Simulation summary

Ni3RbO6 in C2/m | r2SCAN | density ρ 4.30 g cm⁻³ | decomposition energy (negative if stable) -29 meV per atom | cohesive energy 4.37 eV per atom
Eu2Rb2Po2O in I4/mmm | r2SCAN+rVV10 | density ρ 6.38 g cm⁻³ | decomposition energy (negative if stable) 50 meV per atom | cohesive energy 3.80 eV per atom | total density of states (TDOS) at EF 0.05 per eV per atom
InCsCl3 in Fm-3m | r2SCAN+rVV10 | density ρ 3.63 g cm⁻³ | decomposition energy (negative if stable) 30 meV per atom | cohesive energy 3.25 eV per atom
CrBaTeSe in P2_1/m | PBE | density ρ 5.18 g cm⁻³ | decomposition energy (negative if stable) 120 meV per atom | cohesive energy 3.77 eV per atom
Rh2Si in Pnma | PBE | density ρ 9.65 g cm⁻³ | decomposition energy (negative if stable) -45 meV per atom | cohesive energy 6.06 eV per atom | total density of states (TDOS) at EF 0.83 per eV per atom [measured: density = 9.899 g/cm³ (PbCl2 type, X-ray density)]
FrRbHfF6 in R3 | PBEsol | density ρ 4.72 g cm⁻³
ScCs3Cl6 in Fm-3m | r2SCAN+rVV10 | density ρ 3.01 g cm⁻³ | decomposition energy (negative if stable) 66 meV per atom | cohesive energy 3.87 eV per atom
SrRbBr3 in Pnma | r2SCAN | density ρ 3.54 g cm⁻³ | decomposition energy (negative if stable) 9 meV per atom | cohesive energy 3.57 eV per atom
YFePt2 in P63/mmc | r2SCAN | density ρ 11.92 g cm⁻³ | cohesive energy 5.86 eV per atom | total density of states (TDOS) at EF 0.38 per eV per atom
FeO in Pm-3n | r2SCAN+U | density ρ 3.86 g cm⁻³ | decomposition energy (negative if stable) 163 meV per atom [measured: FeO (wüstite, Fm-3m): density = 5.7 g/cm³]
MoVCl6 in R-3 | r2SCAN+U | density ρ 3.35 g cm⁻³
Al3NiY3Si2 in P-62m | r2SCAN | density ρ 4.54 g cm⁻³ | decomposition energy (negative if stable) -13 meV per atom | cohesive energy 4.89 eV per atom | total density of states (TDOS) at EF 0.40 per eV per atom
Na4CdS3 in Imm2 | r2SCAN | density ρ 2.55 g cm⁻³ | decomposition energy (negative if stable) 23 meV per atom | cohesive energy 2.94 eV per atom
Ca in P4132 | r2SCAN | density ρ 1.51 g cm⁻³ | decomposition energy (negative if stable) 38 meV per atom | cohesive energy 2.04 eV per atom | total density of states (TDOS) at EF 1.03 per eV per atom [measured: Ca (Fm-3m): cohesive energy = 178.2 kJ/mol, or 1.847 eV per atom (sublimation enthalpy); Ca (fc cubic, Fm-3m): density = 1.55 g/cm³ (293 K)]
Sn6Mn6Lu in P6/mmm | r2SCAN | density ρ 8.17 g cm⁻³ | decomposition energy (negative if stable) 1 meV per atom | cohesive energy 3.49 eV per atom | total density of states (TDOS) at EF 0.51 per eV per atom
NbCuN2 in R-3m | r2SCAN | density ρ 6.18 g cm⁻³ | decomposition energy (negative if stable) 137 meV per atom | cohesive energy 5.56 eV per atom
ThClF3 in C2/m | r2SCAN+rVV10 | density ρ 6.86 g cm⁻³ | decomposition energy (negative if stable) 18 meV per atom | cohesive energy 6.03 eV per atom
KB5C in I4/mmm | r2SCAN | density ρ 2.49 g cm⁻³ | cohesive energy 5.82 eV per atom
SBr2 in Cc | r2SCAN+D4 | density ρ 3.47 g cm⁻³
AgF2 in I4/mcm | r2SCAN | density ρ 5.84 g cm⁻³ | cohesive energy 2.85 eV per atom [measured: AgF2 (Pbca): density = 5.942 g/cm³ (293 K)]
OsRh2NaO6 in C2/m | r2SCAN | density ρ 6.42 g cm⁻³ | cohesive energy 4.81 eV per atom
Cu2ReTi2H2 in I4mm | r2SCAN | density ρ 9.05 g cm⁻³ | cohesive energy 4.36 eV per atom | total density of states (TDOS) at EF 0.275 per eV per atom
Mn5O6 in C2 | r2SCAN+U | density ρ 4.92 g cm⁻³ | decomposition energy (negative if stable) 74 meV per atom
AlSb2Te2Br5 in P-1 | r2SCAN+D4 | density ρ 4.22 g cm⁻³ | decomposition energy (negative if stable) 44 meV per atom
NiCs3S3 in C2/m | r2SCAN | density ρ 3.83 g cm⁻³ | cohesive energy 3.25 eV per atom
Ca2BN5 in I-4m2 | r2SCAN | density ρ 2.32 g cm⁻³ | decomposition energy (negative if stable) 60 meV per atom | cohesive energy 5.11 eV per atom
K3Sb2 in P4/mbm | r2SCAN | density ρ 2.91 g cm⁻³ | cohesive energy 2.04 eV per atom | total density of states (TDOS) at EF 0.57 per eV per atom
KH4IF4 in Amm2 | r2SCAN | density ρ 2.34 g cm⁻³ | decomposition energy (negative if stable) 24 meV per atom | cohesive energy 3.15 eV per atom
CsF3 in I-42d, no spin | r2SCAN | density ρ 2.96 g cm⁻³ | cohesive energy 2.34 eV per atom
BaHoFe4O7 in C2 | r2SCAN+U | density ρ 5.95 g cm⁻³ | decomposition energy (negative if stable) 45 meV per atom
SrCaSi2N4 in P21 | r2SCAN | density ρ 3.98 g cm⁻³ | cohesive energy 5.42 eV per atom
Tb2Sr3Si3O12 in Ia-3d | HSE06 | density ρ 5.32 g cm⁻³